{"formula": "ordered Ge0.4Si0.6", "sg": "#160", "xc": "optPBE-vdW", "mean atomic volume [A^3/atom]": 22}
{"formula": "Ti2TaNbGe2", "sg": "P-4m2", "xc": "optB86b-vdW", "mean atomic volume [A^3/atom]": 17}
{"formula": "Cu2InGaSe2S2", "sg": "#42", "xc": "r2SCAN+SOC", "mean atomic volume [A^3/atom]": 21}
{"formula": "SrGa2P2", "sg": "#166", "xc": "PET-OMat-S (machine-learned potential)", "mean atomic volume [A^3/atom]": 23}